Crystal & Space group & System & Theory & Work function [eV] \\
\hline
orthorhombic MnRhB$_{2}$(110) surface & Amm2, #38 & - & r2SCAN & 4.90 \\
rhombohedral Ti$_{2}$V$_{2}$Mn$_{3}$Co(01$\bar{1}$8) surface & R$\bar{3}$m, #166 & - & r2SCAN & 4.45 \\
rhombohedral TaNb$_{2}$C$_{2}$(01$\bar{1}$5) surface & R$\bar{3}$m, #166 & - & r2SCAN & 4.05 \\
Sc2HfCO2 & P63/mmc & (10-12) surface & r2SCAN & 3.02 \\
rhombohedral Lu$_{2}$OsAl$_{3}$(11$\bar{2}$3) surface & R$\bar{3}$m, #166 & - & r2SCAN & 3.86 \\
monoclinic Mn$_{3}$Ga$_{4}$(31$\bar{1}$) surface & C2/m, #12 & - & r2SCAN & 4.33 \\
TaWPt2 & P4/mmm & (212) surface & r2SCAN & 4.56 \\
orthorhombic AgCO$_{3}$(110) surface & Cmcm, #63 & - & r2SCAN & 6.59 \\
tetragonal Sc$_{2}$TiN$_{3}$(110) surface & P4/nmm, #129 & - & r2SCAN & 2.52 \\
cubic IrGa$_{2}$(111) surface & Fm$\bar{3}$m, #225 & - & r2SCAN & 4.45 \\
trigonal MnCoSb$_{2}$(10$\bar{1}$1) surface & P$\bar{3}$m1, #164 & - & r2SCAN & 4.19 \\
tetragonal V$_{6}$TcRu(211) surface & I4/mmm, #139 & - & r2SCAN & 3.80 \\